First-principles data

## clean ruthenium (0001) surface, reaction Ru(EtCp)2 → C14H17Ru* + H* (by C-H scission; Ru(EtCp)2 = bis(ethylcyclopentadienyl)ruthenium) at a full inhibitor layer of trimethylamine (bound by NMe3 → C3H8N* + ½ H2; 3.2 per nm²), surface cell area 1.57 nm²
r2SCAN+rVV10 results
remark: an unconfirmed saddle
dTS(C–H), reacting atoms: 1.58 Å
dTS(H–Ru), reacting atoms: 1.64 Å
dTS(C–Ru), reacting atoms: 2.27 Å

## clean tungsten (110) surface, reaction Hf(NEtMe)4 → C12H31HfN4* + H* (by C-H scission; Hf(NEtMe)4 = tetrakis(ethylmethylamido)hafnium) at a full inhibitor layer of butanethiol (bound by BuSH → C4H9* + S* + ½ H2; 2.7 per nm²), surface cell area 1.48 nm²
r2SCAN+rVV10 results
remark: the inhibitors move aside, over an unknown barrier
dTS(C–H), reacting atoms: 1.72 Å
dTS(H–W), reacting atoms: 1.98 Å
dTS(C–W), reacting atoms: 3.14 Å